{"formula": "MnCs3F7", "sg": "P4/mbm", "xc": "r²SCAN+U shifted to the HSE06 gap", "ordinary index no at 589 nm (E ⊥ c)": 1.58, "refractive index for 589 nm light polarised parallel to the c-axis": 1.59}
{"formula": "CuNiCa", "sg": "Imma", "xc": "r2SCAN", "ε1 at 633 nm": -8.1, "imaginary part of the dielectric function at 633 nm": 15}
{"formula": "Zn2Rh5GeB2", "sg": "P4/mbm", "xc": "r2SCAN", "formation energy per atom [eV per atom]": -0.5}
{"formula": "MoSrSbO6", "sg": "P-31c", "xc": "r²SCAN+U", "abs(CQ) for Mo [MHz]": 8.26, "highest NQR transition frequency for Mo [MHz]": 2.47, "electric field gradient Vzz at Sb [×10²¹ V/m²]": 2.70, "ηQ(Sb)": 0.05, "abs(CQ) for Sb [MHz]": 35.5, "highest NQR transition frequency for Sb [MHz]": 10.6}
{"formula": "Zn3OF4", "sg": "Cc", "xc": "r2SCAN", "bulk modulus divided by modulus of rigidity": 3.83, "longitudinal wave velocity [km s⁻¹]": 5.21, "shear wave velocity [km s⁻¹]": 2.29, "average elastic wave velocity vm [km s⁻¹]": 2.59, "θD [K]": 340, "minimum lattice thermal conductivity κ_min [W/(m K)]": 1.1}
{"formula": "CuPd4LaSb2", "sg": "R-3m", "case": "121Sb Mössbauer spectroscopy", "xc": "r2SCAN", "Sb isomer shift δ (vs. InSb) [mm/s]": 1.77, "quadrupolar coupling constant at the Sb nucleus [mm/s]": 1.23, "electric field gradient Vzz at Sb [×10²¹ V/m²]": -2.80, "ηQ(Sb)": 0.00}
{"formula": "Ge4Sb2Te7", "sg": "R-3m", "xc": "r²SCAN+rVV10 shifted to the HSE06 gap", "computed excess of the optical onset over the energy gap [eV]": 0.05, "threshold energy for direct absorption of 10 per micrometer [eV]": 1.07, "α at 589 nm (direct transitions only) [per μm]": 150, "ideal solar cell efficiency η (thickness L = 0.5 μm, direct absorption) [%]": 15.8}
{"formula": "AlSiP3", "sg": "Pnma", "xc": "HSE06", "computed direct band gap [eV]": 1.90, "computed band gap in the presence of spin-orbit coupling [eV]": 0.87}
{"formula": "Tl3NbSe2S2", "sg": "Fmm2", "xc": "r²SCAN+rVV10 shifted to the HSE06 gap", "computed excess of the optical onset over the energy gap [eV]": 0.23, "threshold energy for direct absorption of 10 per micrometer [eV]": 2.91, "α at 589 nm (direct transitions only) [per μm]": 0.00, "ideal solar cell efficiency η (thickness L = 0.5 μm, direct absorption) [%]": 11.8}
{"formula": "SnCo2Sc8", "sg": "C2/m", "xc": "r2SCAN", "(ρλ)_max (worst transport axis) [×10⁻¹⁶ Ω m²]": 74.6}
{"formula": "HfRh5Ga4", "sg": "P4/mmm", "xc": "r2SCAN", "density of states at the Fermi level with spin-orbit coupling [per eV per atom]": 0.28}
{"formula": "PrLi3P2", "sg": "P-3m1", "xc": "r2SCAN", "electric field gradient Vzz at P [×10²¹ V/m²]": 0.35, "ηQ(P)": 0.00}